First-principles data

Task: estimate the HSE06 on r2SCAN geometries result for an O atom (bonded to 1 In, 1 Ga and 1 Zn; 3.73 Å from the defect) at an O vacancy holding one H (charge -1; as H on metal; the missing O was bonded to 3 In and 1 Ga; nearest metals Ga at 2.0 Å, In at 2.2 Å, In at 2.3 Å, In at 2.7 Å and In at 3.0 Å) in amorphous InGaZnO4 of low density (5.53 g/cm³) (remark: such values missed their lab check; a learned potential made the glass; metals trap two of the electrons, and in HSE06 such forms are almost never as stable as charge +1; the sign means little, as η is near 1).
Answer: ¹⁷O C_Q 5.50 MHz